DFT results

Within r²SCAN+rVV10, H2CoO2 (P-3m1) (-0.8% biaxial strain in the (0001) plane) is found to have a volume of 7.5 Å³/atom.
Within PBEsol, ordered GaP₀.₂₅As₀.₇₅ (Pm, No. 6) is found to have a volume of 22.0 Å³/atom.